DFT results

We ran CCSD(T)//ωB97X-D3(BJ) on the gas-phase dissociative electron attachment e⁻ + AuMe3 → AuMe2 + CH3⁻ (remark: not checked against measurements) and found that its reaction threshold energy from thermochemistry at 0 K is 1.73 eV.

We ran rev-vdW-DF2 on SF₆(ads) on TiN(111) with NH termination, one NH on every next nitrogen lattice site (coverage 1.08 per nm², reacted: split into SF4 (unbound) and 2 × F (on Ti), 2 S-F bonds opened) (remark: not checked against measurements; an idealized termination; other products may be lower) and found that its reactive adsorption energy from the gas (negative if exothermic) is -3.09 eV.

When an additional O atom in a-Ta₄N (one structural model, bottleneck (highest saddle) of the easiest percolating pathway, distances to Ta: 1.99, 2.00, 2.09 Å, zero-point energy neglected) is calculated with r²SCAN (remark: not checked against measurements; for H in metallic glasses such barriers are mostly above the measured ones; a learned potential made the glass), the activation energy Q_p for permeation from gaseous triplet O₂ on a per-atom basis is -1.92 eV and the activation energy for diffusion Q_d is 2.42 eV.

We ran r2SCAN+rVV10 on a 4-atom Mn cluster on W(110) (unreacted with the surface) (remark: this method missed its lab check; its magnetic state differs between methods) and found that its energy of the heaped or upright form less the flat-lying form is 1.79 eV.

When the vacancy-H pair (V(C)–Hᵢ) in zincblende SiC (3C polytype, charge 0, spin 1/2, about C2v symmetry, nucleus: Si with 4 C at 1.87 to 1.89 Å, 3.0 Å from the atom with the most spin, mean of 4 alike) is calculated with r2SCAN on HSE06 geometries (remark: the isotropic part lacks core polarization), the ²⁹Si a_iso is -15.1 MHz and the ²⁹Si anisotropic hyperfine parameter b (with A∥ = a + 2b) is -1.26 MHz.

We ran transition-state theory on optB88-vdW//r2SCAN+rVV10 (no better than guessing on published processes) on the initial uptake of (2,4-dimethylpentadienyl)(ethylcyclopentadienyl)ruthenium after the inhibitor acetic acid (100 Pa; a full layer wherever it stays) on bare Ru(0001) vs. a-SiO₂ (4.1 OH/nm²) (precursor partial pressure 10 Pa) (remark: r2SCAN+rVV10 missed its lab check on sticking probabilities; first steps on ideal surfaces, not a film's selectivity; one patch of a glass that a learned potential made; the slab has a lower form; this approach missed its lab check on selectivity; uptake on Ru(0001) is rough; uptake on SiO2 is rough) and found that its log10(R_Ru(0001)/R_SiO₂) for uptake at 150 °C is -29.4.

When a W atom (in C10H24N3W; bonded to 3 N, and to Ru of the surface) of reacted W(NtBu)2(NMe2)2 (split into C10H24N3W (on Ru) and C2H6N (on Ru)) on uncovered (0001) face of ruthenium (surface coverage 0.63 nm⁻²) is calculated with r2SCAN on r2SCAN+rVV10 geometries (remark: other products may be lower), the ground-state q_Bader(W) is 1.86 e, the final-state Bader charge of W, including the core-hole charge is 1.44 e and the number of electrons gained by the adsorbate on core-hole formation from Bader analysis, which overestimates the charge transfer is 1.10.

When (diisopropylamino)silane adsorbed on a full inhibitor layer of (dimethylamino)trimethylsilane (bound by SiMe3(NMe2) → SiC5H14N* + ½ H2; 2.0 per nm²), less one molecule per cell, on clean (110) facet of Mo (1.54 nm² supercell, gas pressure 10 Pa) is calculated with transition-state theory on optB88-vdW//r2SCAN+rVV10 (remark: not checked against measurements; with estimated vibrations), the lg θ_eq for molecular adsorption at 250 °C, with no reactions considered is 0.0.

We ran r2SCAN ΔSCF on the Si-H pair (Si(Hf)–Hᵢ) in monoclinic HfO₂ in P2₁/c (charge -1, atom: O with 3 Hf at 2.06 to 2.11 Å, 2.0 Å from the defect) (remark: such values missed their lab check) and found that its oxygen 1s core-electron binding energy minus its value at the same site in the defect-free lattice is -0.97 eV, its O 1s core-level shift with respect to the site-averaged pristine bulk value is -0.73 eV, its initial-state contribution to the O 1s core-level shift relative to the same site in the perfect crystal is -0.93 eV and its final-state contribution to the O 1s core-level shift relative to the same site in the perfect crystal is -0.04 eV.

We ran r2SCAN+rVV10 on HF adsorbed on Si0.5Ge0.5(100), with OH on each dimer's Si and H on its Ge, on alternate sides of the row (coverage 0.82 per nm², intact) (remark: not checked against measurements; one random arrangement of the alloy) and found that its E_slab+ads − E_slab − E_ads,free is -0.72 eV.

When the reaction SiCl2CH3* → CH3* + SiCl2* on Si-terminated C49-TiSi2(021) (axes a < c < b) is calculated with optB88-vdW//rev-vdW-DF2 (remark: not checked against measurements), the ΔE_r (each adsorbed species calculated separately) is -0.13 eV.

We ran LAK on interstitial oxygen in a stack of amorphous HfO₂ sandwiched between TiN(001) electrodes with 5.2 more O atoms per nm² (4.3 Å from the outermost electrode plane at interface 1, in a-HfO₂, 8.6×10¹³ cm⁻²) (remark: one site in one model; includes a wider rearrangement of the stack; only one void was searched; not checked against measurements) and found that its defect formation energy at the electrode Fermi level, referenced to O₂ molecules is -1.99 eV.

When the gas-phase reaction SiCl2(PH3) → SiCl2 + PH3 is calculated with r2SCAN-D4//PBE0-D3(BJ) (remark: not checked against measurements), the BDE_298 is 42.8 kJ/mol.

When a V_O–F complex near the a-Al₂O₃/bixbyite In₂O₃(001) interface (a-Al₂O₃ side of interface 1, d = 5.2 Å) is calculated with r²SCAN (remark: one site in one model; a nearby site is lower; a lower state of another sort isn't counted; a lower structure may be missing; includes a wider rearrangement of the stack; not checked against measurements), the binding energy (positive if bound) relative to interstitial F 5.2 Å into the amorphous Al2O3 (Fermi level at the VBM of bixbyite In2O3) is 4.16 eV, the binding energy (positive if bound) relative to interstitial F 5.2 Å into the amorphous Al2O3 (Fermi level at mid-gap of bixbyite In2O3) is 4.16 eV and the binding energy (positive if bound) relative to interstitial F 5.2 Å into the amorphous Al2O3 (Fermi level at the CBM of bixbyite In2O3) is 4.16 eV.

We ran scalar-relativistic ωB97M-V on a neutral Al atom interacting with a neutral Hf atom in vacuum (lowest-energy electronic solution found, head-on encounter, energy as E_CM) (remark: not checked against measurements; lacks spin-orbit coupling, which matters here) and found that its turning-point distance for a collision energy of 1 eV is 2.026 Å, its turning-point distance for a collision energy of 3 eV is 1.862 Å, its turning-point distance for a collision energy of 10 eV is 1.588 Å, its turning-point distance for a collision energy of 30 eV is 1.319 Å and its turning-point distance for a collision energy of 100 eV is 1.033 Å.

When the attack of HF₂⁻ on Si(CH₃)₃-OSi(OH)₃ (a cluster representing a silylated oxide or low-κ dielectric film) that breaks the Si–O bond in water (associative attack at 1 molar etchant, with 3 more water molecules included explicitly) is calculated with LC-ωPBE-D3(BJ)/SMD//B3LYP-D4 (remark: this method missed its lab check; the change with temperature is unreliable), the base-10 logarithm of the per-bond Eyring rate in s⁻¹ at 80 °C and an etchant concentration of 1 mol L⁻¹ is -2.8.

We ran HISS on oxygen vacancy (V_O) in amorphous indium zinc oxide with In:Zn = 1:3 (N = 153 atoms, sample 4) (remark: a learned potential made the glass; not checked against measurements) and found that its E_c − E(+2/0), lowest-energy site for each charge state is 0.04 eV.

When a Zn atom (bonded to 4 O; 3.01 Å from the defect) at interstitial H (charge -1; as a hydroxyl; nearest metals Ga at 2.4 Å, Zn at 2.5 Å, Zn at 2.5 Å, Zn at 2.6 Å and Zn at 3.0 Å) in a-GaZnO (Ga:Zn = 1:2) is calculated with r²SCAN (remark: such values missed their lab check; a learned potential made the glass; it may ionize in a larger cell; metals trap two of the electrons, and in HSE06 such forms are almost never as stable as charge +1), the ⁶⁷Zn NMR quadrupolar coupling parameter C_Q is -8.9 MHz and the quadrupolar asymmetry parameter η_Q is 0.47.

We ran HSE on a substitutional C impurity at the O site (CO) in corundum (Al₂O₃) (charge 0, spin 1, about C2 symmetry, nucleus: Al with 5 O at 1.83 to 2.06 Å and 1 C at 2.09 Å, 2.09 Å from the atom with the most spin, mean of 2 alike) (remark: the isotropic part lacks core polarization) and found that its ²⁷Al principal hyperfine constant A_ii (smallest in magnitude) is 31.3 MHz, its aluminum-27 A-tensor principal value ranked second by magnitude is 31.5 MHz and its largest-magnitude principal value of the ²⁷Al hyperfine tensor is 50.6 MHz.

We ran r2SCAN ΔSCF on r2SCAN+rVV10 geometries on an I atom (in H2ISi; bonded to Si) of the adsorbed product of the step N-H* + SiH2I2 → N-SiH2I* + HI on (0001) surface of β-Si₃N₄ with NH₂ and NH coverages of 6.0 and 6.0 nm⁻² (surface coverage 0.67 nm⁻²) (remark: its lab check passed, but had no case like this; the product may have lower forms) and found that its I 3d5/2 XPS binding energy referred to the vacuum level of the surface before adsorption and calibrated to a single measured peak is 624.49 eV.

We ran r2SCAN on PBEsol geometries on randomly placed Mo atoms on Si sites in MoSi2 in I4/mmm (5.8 per 100 lattice sites, or 9% of the Si sites) (remark: run without spin, though such a defect may be magnetic) and found that its approx. Mo share of PDOS(E_F) is 88 % and its approx. Si share of PDOS(E_F) is 12 %.

When the reaction EtOH → OEt* + H* (by O-H scission, opening one of the surface's Si-O bonds; EtOH = ethanol) on methylated amorphous SiO2 (a model of SiOCH), with 2.8 Si-CH3 and 1.4 OH per nm² (1.45 nm² cell, gas at 10 Pa) is calculated with transition-state theory on HSE06-D3(BJ)//r2SCAN+rVV10 (remark: r2SCAN+rVV10 missed its lab check on sticking probabilities; one patch of a glass that a learned potential made; the product can fall back, so it assumes a further step that takes 1 s; the slab may have a lower form), the base-10 logarithm of the per-site net rate in s⁻¹ at 150 °C, assuming no competing reactions is -4.0, the base-10 logarithm of the per-site net rate in s⁻¹ at 250 °C, assuming no competing reactions is -5.7, the base-10 logarithm of the per-site net rate in s⁻¹ at 350 °C, assuming no competing reactions is -6.9 and the base-10 logarithm of the per-site net rate in s⁻¹ at 450 °C, assuming no competing reactions is -7.7.

We ran r²SCAN on a Ga atom (bonded to 4 O at 1.84 to 1.87 Å) (the 2nd highest in coupling of 3 such) in am-InGaZnO₄ (pristine, quenched model 8) (remark: such values missed their lab check; a learned potential made the glass) and found that its gallium-71 quadrupolar coupling C_Q is 10.0 MHz and its quadrupolar asymmetry parameter η_Q is 0.50.

When scission of surface-bound CCHCHCHCCHC into surface-bound CHCCHCHCHC and a carbon adatom on Rh(211) is calculated with rev-vdW-DF2, the TS bond distance of the cleaving C–C bond is 2.04 Å, the imaginary frequency of the transition state (magnitude, rigid slab) is 359 cm⁻¹, the net Bader charge of the adsorbate at the transition state is -0.95 e and the zero-point vibrational energy correction to the forward reaction barrier is -0.08 eV.